Simulation summary

PBE0-D3(BJ)//ωB97X-D3(BJ) predicts that the gas-phase dissociation CrCp(CO)(NO) → CrCp(NO) + CO (remark: not checked against measurements; a ground state's spin is unsure) has a bond dissociation energy at 0 K of 1.40 eV.
one-shot HSE06 on r²SCAN+rVV10 orbitals and geometries gives a free-standing (001) film of 6 cation layers cut from tetragonal (P42/nmc) ZrO2 (indexed on a 3.6 × 3.6 × 5.2 Å cell, with 1 HF taken up on each face per 26 Å² cell) (remark: not checked against measurements; the film left that phase as it relaxed, and what it became depends on the search; the bare film is only metastable) an energy change from the bare film (per HF taken up, negative if favorable) of -2.152 eV.
DFT (r2SCAN) predicts that Ni on an Al site at the Σ7 (321)[-111] symmetric tilt grain boundary of CsCl-structured RuAl (Al-site substitution at the site of greatest compression, GB area per solute 1.00 nm²) (remark: not checked against measurements) has a segregation energy from a substitutional site in bulk RuAl (negative if bound) of -0.26 eV.
rev-vdW-DF2//r²SCAN+rVV10 predicts that the reaction WF4* → WF3* + F* (further dissociation; following WF6 → WF5* + F* and then WF5* → WF4* + F*; the grafted W is bonded to five Co of the surface) on Co(0001) surface, no adsorbates or surface termination groups (0.84 nm² slab cell) (remark: not checked against measurements) has a reaction energy of 1.04 eV and a reaction energy (to the product, at the best site found) of 0.86 eV.
rev-vdW-DF2 predicts that a 3-atom Bi cluster on monolayer 1T-PtSe2 (lowest form found, unreacted with the surface) (remark: the same calculation in r2SCAN+rVV10 missed its lab check) has a binding energy per atom against isolated adatoms (positive if bound) of 1.28 eV, an energy to detach one atom as an isolated adatom of 1.93 eV and a binding energy per atom against free atoms (positive if bound) of 2.14 eV.
r²SCAN+rVV10 with HSE06 band edges predicts that a carbon substitutional on sulfur (C(S)) in galena (lead(II) sulfide) [Fm-3m] (under the most favourable growth conditions for the dopant, Δμ_C = 0 eV and Δμ_S = -1.34 eV relative to the elemental phases) (remark: not checked against measurements) has a formation energy with Fermi level at valence band top (charge +2) of 4.76 eV, a formation energy with Fermi level at valence band top (charge +1) of 4.85 eV, a formation energy with Fermi level at valence band top (charge -2) of 4.80 eV and a formation energy with Fermi level in mid gap of 4.00 eV.
ωB97X-D3(BJ) predicts that gaseous S(NHMe)(NEtMe)⁺ (doublet, cation of: (ethylmethylamido)(methylamido)sulfur) has a Hirshfeld charge on the S atom of 0.34 e, a Hirshfeld charge on the methylamido ligand of 0.20 e, a Hirshfeld charge on the ethylmethylamido ligand of 0.46 e, a Hirshfeld spin population on the S atom of 0.39, a Hirshfeld spin population on the methylamido ligand of 0.06 and a Hirshfeld spin population on the ethylmethylamido ligand of 0.56.
HSE06 ΔSCF on r²SCAN geometries predicts that the metal atom (of those within 4 Å) whose 1s level changes most at an O vacancy (charge +2) in amorphous mixed oxide of indium, gallium and zinc in the atomic proportions 1:4:1 (remark: not checked against measurements; a learned potential made the glass; some sites include a lasting rearrangement of the glass) has a scatter (1σ) of the core-level In 3d binding-energy shift (over 5 sites where that is In) of 0.31 eV.
B3LYP-D4/C-PCM predicts that the second transition state for Al–Sb bond cleavage in AlCl₂(H₂O)-SbH₂ (AlSb cluster model) by HBr in aqueous solution (3 further explicit waters, etchant at 1 mol/L, its parts already together, direct path with no adduct; at this point: Al-Br forms and Al-Sb breaks) has a Al-Sb distance (bond to the leaving group) of 2.814 Å, a magnitude of the imaginary frequency of 37 cm-1, a Al-Br distance (forming bond) of 3.570 Å and an angle between the forming bond and the bond to the leaving group of 67 degrees.
r²SCAN+rVV10 predicts that a free-standing (01-11) film of 6 cation layers cut from hexagonal (P-3m1) La2O3 (indexed on a 3.9 × 3.9 × 6.1 Å cell, 2×1 cell, with 1 × (3 O replaced by 2 N) on each face per 55 Å² cell) (remark: not checked against measurements) has a mean bond length in cation layer 1 (counted from the surface, mean of both faces) of 2.390 Å, a mean bond length in cation layer 2 (counted from the surface, mean of both faces) of 2.471 Å and a mean bond length in cation layer 3 (counted from the surface, mean of both faces) of 2.450 Å.
harmonic transition-state theory on optB88-vdW//rev-vdW-DF2 gives the reaction Hf(N(CH3)2)3(NH2)* → Hf(HN(CH3)2)(N(CH3)2)2(NH)* on Hf/N-terminated HfN(100) (remark: the same calculation in rev-vdW-DF2 missed its lab check on barriers) a log10 of the forward rate constant in s⁻¹ (200 °C) of -1.8, a log10 of the forward rate constant in s⁻¹ (300 °C) of 0.8, a log10 of the forward rate constant in s⁻¹ (400 °C) of 2.7 and a log10 of the backward rate constant in s⁻¹ (300 °C) of 4.9.
r²SCAN+rVV10//rev-vdW-DF2 gives the reaction NH3* + I* → NH2* + HI* on Ni/Si-terminated NiSi(010) (axes b < a < c) (remark: the same calculation in rev-vdW-DF2 missed its lab check) an activation barrier from the separately adsorbed reactants of 1.72 eV.